Calculated properties

r²SCAN run on GaAlP2 (P3m1), neutral P vacancy (next to 3 Al and 1 Ga), 36-atom cell (remark: doubtful) finished: net spin magnetic moment per cell = 0.250 μ_B, maximum site-projected spin moment = 0.095 μ_B
GGA-PBE run on AlAuC₂N₄ (C2/m), neutral Al self-interstitial, 24-atom supercell (remark: doubtful) finished: net spin magnetic moment per cell = 0.074 μ_B, maximum site-projected spin moment = 0.007 μ_B
r2SCAN+D3(BJ) run on InGaSe2 (P-3m1), Zn substituting for Ga, under -1.2% of biaxial strain in the (0001) plane, 1 in 8 (remark: doubtful: the moment doesn't fit the electron count, so bands are partly filled on this k-mesh) finished: net spin magnetic moment per cell = 0.555 μ_B, maximum site-projected spin moment = 0.023 μ_B
GGA-PBEsol run on Cs2PtI6 (Fm-3m), neutral Cs vacancy, 36-atom cell (remark: doubtful: the moment doesn't fit the electron count, so bands are partly filled on this k-mesh) finished: net spin magnetic moment per cell = 0.782 μ_B, maximum site-projected spin moment = 0.022 μ_B
DFT-LDA run on ScGa2Al3N6 (Cm), neutral N vacancy (site 3 of 6), 36-atom cell (remark: doubtful: the moment doesn't fit the electron count, so bands are partly filled on this k-mesh) finished: net spin magnetic moment per cell = 0.571 μ_B, maximum site-projected spin moment = 0.104 μ_B
r²SCAN run on hafnium titanate (Pmc2₁), N incorporated on the O sublattice (next to 2 Ti), 12.5% N doping finished: net spin magnetic moment per cell = 1 μ_B, maximum site-projected spin moment = 0.565 μ_B
HSEsol run on beta-germanium nitride, S incorporated on the N sublattice (site 1 of 2), site fraction 1/16 (remark: doubtful) finished: net spin magnetic moment per cell = 0.000 μ_B, maximum site-projected spin moment = 0.000 μ_B
GGA-PBE run on Sc3AlN4 (Pm-3m), neutral O interstitial, 32-atom cell (remark: doubtful: the moment doesn't fit the electron count, so bands are partly filled on this k-mesh) finished: net spin magnetic moment per cell = 1.85 μ_B, maximum site-projected spin moment = 0.249 μ_B
GGA-PBEsol run on B1 aluminum nitride, C incorporated on the N sublattice, 12.5% C doping (remark: doubtful) finished: net spin magnetic moment per cell = 0.160 μ_B, maximum site-projected spin moment = 0.057 μ_B
r²SCAN run on zirconium silicate (Imm2), Sb incorporated on the Zr sublattice, -1.5% biaxial strain in the (110) plane (indexed on the ordered cell), 25% Sb doping finished: net spin magnetic moment per cell = 1 μ_B, maximum site-projected spin moment = 0.225 μ_B
GGA-PBEsol run on defect chalcopyrite manganese thiogallate, neutral Ga-site vacancy (site 2 of 2), 35-atom supercell finished: net spin magnetic moment per cell = 22 μ_B, maximum site-projected spin moment = 4.061 μ_B
GGA-PBEsol run on BeTeO₄ (I4̄), Au incorporated on the Be sublattice, site fraction 1/5 finished: net spin magnetic moment per cell = 1 μ_B, maximum site-projected spin moment = 0.381 μ_B